When fcc Rh Σ3(111)[1-10] symmetrical tilt grain boundary with Mg solute (one solute atom per 0.75 nm²) is calculated with r2SCAN meta-GGA (remark: not checked against measurements; the host has moments that may be an artifact), the solute segregation energy at the fracture surface, lowest-energy site of both surfaces, relative to a substitutional site in bulk Rh (negative means attraction to the surface) is -0.65 eV. When tungsten segregated at the Rh(111)∥TiN(001) coincidence interface (one solute atom per 1.00 nm², matched at 16:11 surface cells, rotated by 4.3°, TiN strained by 2.4% and -0.8%) is calculated with r2SCAN meta-GGA (remark: not checked against measurements; an idealized interface, with no sites tried inside the TiN; the host has moments that may be an artifact), the solute segregation energy to the free Rh fracture surface relative to a substitutional site in bulk Rh (negative if bound) is -0.34 eV.